Calculated properties

Formula, Space group, System, Functional, Remark, Result
ReSSe, -, "2D slab, on the lattice of WSSe", DFT (r2SCAN), -, work function 4.73 eV
Ti4BNS2, "P-3m1, #164", -, DFT (r2SCAN), doubtful: it includes the strain energy of another functional's geometry, formation energy -1.51 eV/atom
Li2BiNbO6, "R3, #146", -2% biaxial strain in the (10-10) plane, MACE-MPA-0+D3(BJ) (machine-learned potential), -, "energy relative to the unstrained cell 6.278 meV/atom; mean in-plane stress, positive in tension -4.505 GPa"
delafossite PdCoO2, -, -, DFT (LDA), doubtful, density of states within about 0.2 eV of the Fermi level 0.168 states/eV per atom